Simulation summary

non-crystalline InGaZnO₄, reaction Zn-O + H2 → Zn-H + H-O of one molecule with one Zn-O bond, for one 1.97 Å Zn–O bond chosen for a low-energy transition state, attacked Zn bonded to 4 O, leaving O bonded to 2 Zn and 2 In at 84°, 113° and 166° to that bond
functional: rev-vdW-DF2 on r²SCAN+rVV10 geometries
remark: not checked against measurements; a learned potential made the glass; the search is unsure in glasses with a metal
energy of the pre-reaction complex relative to the gas-phase molecule and the bare glass: 0.25 eV

SiOₓ (amorphous, x = 1.75, cell formula Si₄₀O₇₀), reaction Si-O + HBr → Si-Br + H-O of one molecule with one Si-O bond, one representative reaction site, 1.63 Å bond, target Si linked to 3 O and 1 Si, leaving-group O linked to 2 Si at 147° to that bond
functional: PBE0-D3(BJ) on r²SCAN+rVV10 geometries
remark: not checked against measurements; the glass is a bond-switching model
energy of the pre-reaction complex relative to the gas-phase molecule and the bare glass: 0.79 eV

B-doped silica glass with B/Si = 4/15 (simulated as Si₃₀B₈O₇₂), reaction B-O + HCl → B-Cl + H-O of one molecule with one B-O bond, B–O scission at a site chosen as representative, 1.36 Å bond, target B bound to 3 O, leaving-group O shared by 1 B and 1 Si with a bridging angle of 143°
functional: r²SCAN on r²SCAN+rVV10 geometries
remark: not checked against measurements; the glass is a bond-switching model
energy of the pre-reaction complex relative to the gas-phase molecule and the bare glass: 0.16 eV

BPSG with an atomic ratio B:P:Si = 3:2:14 (modeled as Si₂₈B₆P₄O₇₅), reaction P-O + CH3OH → P-OCH3 + H-O of one molecule with one P-O bond, single site picked for low TS energy, d(P–O) = 1.56 Å, attacked P coordination 4 O, leaving O coordination 1 P + 1 Si, ∠P–O–Si = 147°
functional: rev-vdW-DF2 on r²SCAN+rVV10 geometries
remark: not checked against measurements; the glass is a bond-switching model
energy of the pre-reaction complex relative to the gas-phase molecule and the bare glass: -0.55 eV

non-crystalline GeS₂, reaction S-S + HBr → S-Br + H-S of one molecule with one S-S bond, at one 2.06 Å bond picked for a low transition state, with the attacked S bonded to 1 S and 1 Ge, and the leaving S to 2 S at an angle of 107° to the bond
functional: r²SCAN on r²SCAN+rVV10 geometries
remark: not checked against measurements; a learned potential made the glass
energy of the pre-reaction complex relative to the gas-phase molecule and the bare glass: -0.05 eV

amorphous GeSe, reaction Ge-Ge + H2S → Ge-SH + H-Ge of one molecule with one Ge-Ge bond, at one 2.5 Å bond picked for a low product and as typical, with the attacked Ge bonded to 3 Se and 1 Ge, and the leaving Ge to 4 Ge at angles of 82°, 107° and 112° to the bond
functional: rev-vdW-DF2 on r²SCAN+rVV10 geometries
remark: not checked against measurements; a learned potential made the glass
energy of the pre-reaction complex relative to the gas-phase molecule and the bare glass: 0.83 eV

phosphosilicate glass with one P to eight Si (modelled as Si32P4O74), reaction P=O + HCl → P(Cl)-OH of one molecule with one P=O bond, at one 1.45 Å bond picked for a low transition state and for a low product, with the attacked P bonded to 4 O, and the double bond's O to 1 P
functional: r²SCAN+rVV10
remark: not checked against measurements; the glass is a bond-switching model
energy of the pre-reaction complex relative to the gas-phase molecule and the bare glass: 0.82 eV

amorphous C₉₆H₅₄ (a-C:H, [H] = 36 at.%), reaction C=C + NH3 → C(NH2)-CH of one molecule with one C=C bond, at one 1.34 Å bond picked as typical, with the attacked C bonded to 1 H and 2 C, and the double bond's other C to 3 C at angles of 117° and 126° to the bond
functional: r²SCAN+rVV10
remark: not checked against measurements; the glass is a bond-switching model
energy of the pre-reaction complex relative to the gas-phase molecule and the bare glass: 0.62 eV

fluorine-doped silicate glass (SiOF) with 7 at% F (Si₃₆F₈O₆₈ supercell), reaction Si-F + H2S → Si-SH + HF of one molecule with one Si-F bond, at one typical bond of length 1.58 Å, where the Si under attack is bound to F at 1.58 Å and three O at 1.60, 1.60 and 1.62 Å, and the departing F to 1 Si
functional: r²SCAN+rVV10
remark: not checked against measurements; the glass is a bond-switching model
energy of the pre-reaction complex relative to the gas-phase molecule and the bare glass: -0.49 eV

non-crystalline As₂Se₃, reaction As-Se + HCl → As-Cl + H-Se of one molecule with one As-Se bond, at one 2.4 Å bond picked as typical, with the attacked As bonded to 3 Se, and the leaving Se to 1 Se and 1 As at an angle of 97° to the bond
functional: r²SCAN on r²SCAN+rVV10 geometries
remark: not checked against measurements; a learned potential made the glass; includes a lasting rearrangement of the glass
energy of the pre-reaction complex relative to the gas-phase molecule and the bare glass: -0.15 eV

Si₃₆O₇₅H₆ model of amorphous SiO₂ with a 1:6 OH-to-Si ratio, reaction Si-OH + HBr → Si-Br + H2O of one molecule with one Si-OH bond, one representative site: d(Si–O) = 1.61 Å, ∠Si–O–H = 121°, attacked Si neighbors 4 O, leaving O neighbors 1 H + 1 Si
functional: PBE0-D3(BJ) on r²SCAN+rVV10 geometries
remark: not checked against measurements; the glass is a bond-switching model; includes a lasting rearrangement of the glass
energy of the pre-reaction complex relative to the gas-phase molecule and the bare glass: -0.44 eV

OSG network (SiCOH) of composition Si₃₀C₁₀O₅₅H₃₀ with a third as many CH3 groups as silicon atoms, reaction Si-CH3 + CH3OH → Si-OCH3 + CH4 of one molecule with one Si-CH3 bond, one bond selected for low E_product, r = 1.83 Å, θ(Si–C–X) = 110°/111°/112°, nearest neighbors of attacked Si: 3 O and 1 C, of leaving C: 3 H and 1 Si
functional: r²SCAN+rVV10
remark: not checked against measurements; the glass is a bond-switching model
energy of the pre-reaction complex relative to the gas-phase molecule and the bare glass: -0.44 eV

non-crystalline Hf₂Si₂O₅N₂, reaction Hf-O + NH3 → Hf-NH2 + H-O of one molecule with one Hf-O bond, for one typical 2.33 Å bond joining the target Hf (neighbors: 5 O, 2 N) to the leaving O (neighbors: 1 Si, 2 Hf, angles to this bond 87° and 108°)
functional: PBE0-D3(BJ) on r²SCAN+rVV10 geometries
remark: not checked against measurements; a learned potential made the glass; other bonds change too; the search is unsure in glasses with a metal
energy of the pre-reaction complex relative to the gas-phase molecule and the bare glass: 0.02 eV

amorphous Si4O5N2, reaction Si-N + HBr → Si-Br + H-N of one molecule with one Si-N bond, at one 1.75 Å bond picked for a low product, with the attacked Si bonded to 2 O and 2 N, and the leaving N to 3 Si at angles of 88° and 137° to the bond
functional: rev-vdW-DF2 on r²SCAN+rVV10 geometries
remark: not checked against measurements; a learned potential made the glass
energy of the pre-reaction complex relative to the gas-phase molecule and the bare glass: -0.20 eV

non-crystalline MgSiO₃, reaction Si-O + H2 → Si-H + H-O of one molecule with one Si-O bond, scission of one typical 1.68 Å bond, first shell of attacked Si: 4 O, of departing O: 2 Si + 1 Mg, O-centered angles involving this bond 90° and 154°
functional: r²SCAN+rVV10
remark: not checked against measurements; a learned potential made the glass; the search is unsure in glasses with a metal
energy of the pre-reaction complex relative to the gas-phase molecule and the bare glass: -0.08 eV

amorphous SiOCN with 11% H (modelled as Si40O40N18C10H14), reaction Si-N + CH3OH → Si-OCH3 + H-N of one molecule with one Si-N bond, at one 1.74 Å bond picked as typical, with the attacked Si bonded to 2 O and 2 N, and the leaving N to 3 Si at angles of 107° and 124° to the bond
functional: r²SCAN on r²SCAN+rVV10 geometries
remark: not checked against measurements; the glass is a bond-switching model
energy of the pre-reaction complex relative to the gas-phase molecule and the bare glass: -0.41 eV